- 3C-silicon carbide, platinum replacing silicon, N_defect = 1e20 cm^-3, charge state +2, free-carrier scattering omitted: HSE06 (partly with r²SCAN force constants) + T-matrix and Boltzmann transport (remark: the same calculation in r2SCAN missed its lab check on dopants that give free carriers; the defect's scattering is probably a little low; from a small supercell, whose images affect the defect strongly) lattice thermal conductivity at 300 K (free paths limited by boundaries to 20 nm) 30.8 W/(m K), lattice thermal conductivity at 300 K (free paths limited by boundaries to 100 nm) 67.6 W/(m K), lattice thermal conductivity at 300 K (free paths limited by boundaries to 1000 nm) 104 W/(m K)